Crystal & Space group & Case & Functional & Remark & Result \\
\hline
BeCu2SiTeSe3 & Pm & - & DFT (r2SCAN) & doubtful: it includes the strain energy of another functional's geometry & formation energy -0.30 eV/atom \\
MnAuNiAl & Pmmm & - & DFT (PBEsol) & not the ground state & mass density 10.50 g/cc; average nearest-neighbor distance 2.658 Å; lattice constant a 3.751 Å; lattice parameter b 3.766 Å; cell length c 3.779 Å; avg. NN distance at the Au site (14 neighbors) 2.818 Å \\
Mg2Y6N & Fm-3m & under biaxial strain of -0.8% in the (001) plane & PBEsol+D3(BJ) & - & mean atomic volume 24.5 Å3/atom \\
ordered Mg0.5Zn0.5PbP2O8 & C2/m & - & DFT (PBEsol) & - & average electron effective mass 0.56 m0 \\
ordered AuBTe0.25S0.25Se1.5 & P1 & - & PET-OMAD-S (machine-learned potential) & - & bulk modulus B_0 61 GPa \\
chalcopyrite silver aluminum telluride & - & - & DFT (PBEsol) & - & orientationally averaged effective hole mass (harmonic average) 0.232 m0 \\
Ir5CoAl4 & P4/mmm & -0.5% biaxial strain in the (001) plane & DFT (PBEsol) & - & lattice constant a 2.956 Å; cell length c 15.08 Å; mass density 14.22 g/cc; average nearest-neighbor distance 2.558 Å; shortest bond length from Al to its first coordination sphere 2.537 Å; longest Al bond length in the first coordination shell 3.050 Å \\
Pb3ZnHg2Te6 & Cmmm & - & hybrid DFT (HSE06) & - & calculated band gap 0.00 eV \\